| Crystal | Symmetry | System | Method | Remark | Formation enthalpy [eV/atom] | expt. |
|---|---|---|---|---|---|---|
| Ta3VC2N2 | P3m1, No. 156 | - | r2SCAN | doubtful: it includes the strain energy of another functional's geometry | -0.79 | - |
| lanthanum scandium gallium oxide (La2ScGaO6) | P4/mmm, No. 123 | - | PBEsol | - | -3.08 | - |
| NbSe2 | - | sheet | SevenNet-0 (machine-learned potential) | - | -0.85 | - |
| ScPbSbBr2 | P-6m2, No. 187 | - | LAK | doubtful: it includes the strain energy of another functional's geometry | -0.61 | - |
| MoWP2I2 | P-6m2, No. 187 | - | LAK | doubtful: it includes the strain energy of another functional's geometry | 0.34 | - |
| Pt2IrNiSi4 | Pm | - | r2SCAN | doubtful: it includes the strain energy of another functional's geometry | -0.68 | - |
| zirconium tantalum silicide (ZrTa3Si4) | Pmm2, No. 25 | - | PBEsol | - | -0.37 | - |
| niobium oxide (Nb2O5) | P2/m, No. 10 | - | MACE-MPA-0 (machine-learned potential) | doubtful | -2.72 | formation enthalpy -454 kcal/mol, or -2.812 eV/atom (high-temperature form, 298 K) |
| MoWP2Br2 | P-6m2, No. 187 | - | PET-OMat-S (machine-learned potential) | doubtful: it includes the strain energy of another functional's geometry | 0.10 | - |
| Sn3ZnO4 | Cmmm | - | MACE-MPA-0 (machine-learned potential) | - | -0.98 | - |
| cadmium mercury sulfide (CdHgS2) | R3m, No. 160 | - | MACE-MPA-0 (machine-learned potential) | - | -0.39 | - |
| Al3N2P | Imm2 | - | PBE | - | -0.95 | - |
| Fe9PtPdNi | Amm2 | - | PBEsol | - | 0.05 | - |
| Nb2NO | R-3m, No. 166 | - | PBE | - | -1.25 | - |
| BaMg2FeCu8 intermetallic | P63/mmc, No. 194 | - | PBE | - | 0.00 | - |
| Fe3CoPd3Ni5 intermetallic | Pmm2, No. 25 | - | r2SCAN | doubtful: it includes the strain energy of another functional's geometry | -0.09 | - |